Crystal, Space group, System, Theory, Remark, Electron affinity [eV]
Cu2SiSe3, #36, "(100) surface, 17.2 Å thin film", r2SCAN meta-GGA, -, 3.68
Rb2LiRhBr6, P-3m1, "(10-10) surface, 6.3 Å film", r2SCAN meta-GGA, -, 3.71
Ga6PAs5, Cm, "(010) surface, 17.9 Å film", r2SCAN meta-GGA, -, 4.00
HgCdMg2Se4, #156, "(11-20) surface, 6.4 Å thin film", N12, -, 3.67
PdRb2I6, #87, "(101) surface, 12.7 Å thin film", DFT-LDA, -, 5.41
SnPb4Se2Te3, #44, "(010) surface, 9.5 Å thin film", HISS, -, 3.62
GeSiO4, P-421m, "(001) surface, 11.2 Å film", revTPSS, -, 5.07
Hg2CdS3, #36, "(100) surface, 6.2 Å thin film", HSE06 hybrid DFT, -, 3.87
AlGaBaTe4, -, "(100) surface slab, slab thickness of about 8 Å, surface indexed in the ordered cell", HSE06 hybrid DFT, -, 3.54
Ir2TaYSb2, #31, "(010) surface, 9.0 Å thin film", r2SCAN meta-GGA, -, 3.31
TlBa2PCl2, #187, "(11-20) surface, 4.4 Å thin film", DFT-LDA, -, 2.84
NaH2I, #11, "two-dimensional structure, 2-layer slab", HSE06+D3, doubtful: the cell may not be fully relaxed, 1.14
Rb4CsI5, #71, "(100) surface, 7.8 Å thin film", optB88-vdW, -, 2.20
AlIn2As3, #36, "(110) surface, 8.2 Å thin film", DFT (PBEsol), -, 3.90
TaVO4, #14, "(001) surface, 7.5 Å thin film", r2SCAN+D3(BJ), -, 4.37
NbFrF6, #148, "(11-20) surface, 4.1 Å thin film", r2SCAN meta-GGA, doubtful: this method may have relaxed the cell to another structure than the given one, 3.66
TlLi2Cl3, -, "(010) surface slab, film thickness ~8 Å, plane indexed on the ordered lattice, In replacing the outermost Tl atoms", TASK, -, 1.91
HgCdS2, #26, "(010) surface, 14.3 Å thin film", vdW-DF3-opt2, -, 5.31
imiterite (HgAg2S2), #14, "(010) surface, 15.7 Å thin film", mTASK, -, 3.75
RbSbF3Br, #2, "(010) surface, 20.4 Å thin film", HISS, -, 1.63
Cs2BaI4, C2/m, "(100) surface, 13.4 Å film", HSE06 hybrid DFT, -, 1.52
Pt2S3Se, #12, "two-dimensional structure, layer number N = 1", HSEsol, -, 4.34
Tl2O2ClBr, #25, "two-dimensional structure, layer number N = 1", HSE06+D3, doubtful, 6.13
SnPb2STe2, #156, "(11-20) surface, 11.0 Å thin film", HSE06 hybrid DFT, -, 3.77
BaBi2O6, P-31m, "(10-11) surface, 7.4 Å film", DFT (PBEsol), -, 5.27
LuBiO3, Pnma, "(100) surface, 6.1 Å film", HSE06 hybrid DFT, -, 2.50
Pb3Sn2S2Te3, Cm, "(010) surface, 6.5 Å film", HISS+SOC, -, 4.07
CoO8Cl2, #148, "two-dimensional structure, layer number N = 1", rVV10, -, 6.54
PtCs2F6, #164, "(11-20) surface, 9.3 Å thin film", r2SCAN meta-GGA, -, 4.07
Hg4CdSSe4, #119, "(100) surface, 4.3 Å thin film", HSE06 hybrid DFT, -, 3.94
BiMgBaH, #129, "(100) surface, 7.1 Å thin film", DFT (PBEsol), -, 2.87
TlNO2, #152, "(10-10) surface, 11.1 Å thin film", r2SCAN meta-GGA, -, 3.59